With r²SCAN, we obtain for Sr$_2$C$_3$ in Fdd2 a powder SHG coefficient of 18.5 pm/V, a maximum SHG coefficient d for parallel pump and harmonic polarizations of 28.7 pm/V and a Miller's ratio of 0.138 pm/V.
Calculations on holes in Ga5As3S3 in Pmm2 with r2SCAN + SOC yield a Seebeck coefficient at room temperature and a carrier concentration of 1e+18 cm⁻³ of 442 μV K⁻¹, a Seebeck coefficient at room temperature and a carrier concentration of 1e+19 cm⁻³ of 244 μV K⁻¹, a Seebeck coefficient at room temperature and a carrier concentration of 1e+20 cm⁻³ of 64 μV K⁻¹ and a Seebeck coefficient at room temperature and a carrier concentration of 1e+21 cm⁻³ of 31 μV K⁻¹.
Calculations on CdCl2-type CoCl$_2$ (temperature: 300 K) with r2SCAN+U+rVV10 yield a κ$_L$,a of 8.2 W m⁻¹ K⁻¹, a b-axis lattice thermal conductivity of 8.2 W m⁻¹ K⁻¹ and a lattice part of the thermal conductivity along c of 1.3 W m⁻¹ K⁻¹.
Calculations on CaMgNiF₆ in P3̄1c (evaluated at temperature T = 300 K) with r2SCAN+U yield a κ$_L$,a of 8.2 W m⁻¹ K⁻¹, a b-axis lattice thermal conductivity of 8.2 W m⁻¹ K⁻¹ and a lattice part of the thermal conductivity along c of 5.7 W m⁻¹ K⁻¹.